First-principles data

Ti2FeCo (P4/mmm) by DFT (r2SCAN) → DOS(EF) 0.43 per eV per atom
K2Zn3S4 (Ibam, #72) by DFT (r2SCAN) → average net Bader charge per K atom 0.84 e, average net Bader charge per Zn atom 0.92 e, average net Bader charge per S atom -1.11 e